{"compound": "Li6Au2IBr3", "space_group": "C2", "method": "r²SCAN", "mean distance from the Li site to its 6 nearest neighbours [Å]": 2.776}
{"compound": "Li3Ag2AuF6", "space_group": "#12", "method": "r²SCAN", "mean distance from the Li site to its 6 nearest neighbours [Å]": 2.015}
{"compound": "Li2LaYSe4", "space_group": "#10", "method": "r²SCAN", "mean distance from the Li site to its 6 nearest neighbours [Å]": 2.894}